Computed values

Within LAK on r²SCAN geometries, an In atom (with a share of the trapped electrons; neighbours O at 2.13, 2.15, 2.19 and 2.35 Å; nearest metal In at 3.10 Å; 1.92 Å from the defect) at an O vacancy (charge 0; the missing O was bonded to 2 In and 2 Zn; nearest metals In at 1.6 Å, In at 1.9 Å, Zn at 2.4 Å, Zn at 3.1 Å and Ga at 3.6 Å) in underdense amorphous InGaZnO₄ of density 5.53 g/cm³ (remark: such values missed their lab check, which had only other elements; a learned potential made the glass) is found to have a quadrupole coupling C_Q of ¹¹⁵In of -93 MHz and a field-gradient asymmetry η of 0.70.